First-principles data

Q: What does SevenNet-l3i5 (machine-learned potential) give for RbCrS2 in R3m (-2% biaxial strain in the (10-10) plane)?
A: The minimum optical phonon frequency ω_min at the Γ point (imaginary modes negative) is 79.95 cm⁻¹.

Task: estimate the PBEsol result for BaCu in R-3m.
Answer: cell volume per atom 33.5 A^3/atom